SnSSe over PtSe₂ (S, Sn and Se planes from the bottom up) under AbC AcB-to-AbC BaC sliding, site letters run upward, cations lowercase and anions uppercase, layers constrained to equal in-plane lattice constants by r²SCAN+rVV10 (remark: not checked against measurements) → areal interlayer binding energy of the AbC BaC stacked bilayer 17.34 meV Å⁻², ΔE_slide out of the AbC BaC stacking configuration 23.29 meV per unit cell, sliding energy barrier per unit area, starting from AbC BaC stacking 1.954 meV Å⁻², ΔE_slide out of the AbC AcB stacking configuration 12.45 meV per unit cell, τ_max for interlayer sliding out of AbC BaC stacking 406 MPa
monolayer ZrS2 on a polar monolayer of CuBiP2S6, √3×√3 on 1×1 cells, rotated by 30°, the polar layer strained to fit, the polar layer's dipole towards ZrS2, which lies on its side with the Cu by rev-vdW-DF2 (remark: not checked against measurements; this method probably binds layers somewhat too strongly) → interlayer BE 18.69 meV Å⁻²